DFT results

substrate-free ZrO2 film 6 cation layers thick, cut parallel to the (110) plane of the tetragonal P42/nmc crystal, indices referred to a 3.6 × 3.6 × 5.2 Å cell, 2 O adsorbed as peroxide per 26 Å² surface cell on each side by one-shot HSE06 on r2SCAN+rVV10 orbitals and geometries (remark: not checked against measurements; the k-mesh can miss a band edge) → electron affinity (from the bulk band edge, mean of both faces) 3.37 eV
unsupported (011) nanosheet comprising 4 cationic layers of orthorhombic Pca21-HfO2, polar c axis, bare surfaces by r2SCAN+rVV10 (remark: not checked against measurements; it may have no barrier to the lower form; only metastable; the k-mesh can miss a band edge) → electron affinity (from the bulk band edge, polarization's positive face) 1.28 eV, electron affinity (from the bulk band edge, polarization's negative face) 1.97 eV
a free-standing (111) film of 5 cation layers cut from polar orthorhombic (Pca21) Hf0.5Zr0.5O2, polar axis c, Hf and Zr in alternate planes, with 4 HF taken up on each face per 45 Å² cell by one-shot HSE06 on r2SCAN+rVV10 orbitals and geometries (remark: not checked against measurements; some molecules are loosely bound and turn easily; sensitive to the arrangement of H; the k-mesh can miss a band edge) → electron affinity (from the bulk band edge, polarization's positive face) 0.63 eV, electron affinity (from the bulk band edge, polarization's negative face) 3.87 eV
free-standing slab model of the anatase (I41/amd) TiO2 (100) surface containing 12 cation layers, without adsorbed species by one-shot HSE06 on r2SCAN+rVV10 orbitals and geometries (remark: not checked against measurements; one-shot gaps come out too wide in this compound; the k-mesh can miss a band edge) → electron affinity (face with the higher vacuum level) 3.99 eV, electron affinity (face with the lower vacuum level) 3.97 eV, computed band gap (counting any surface states) 4.1 eV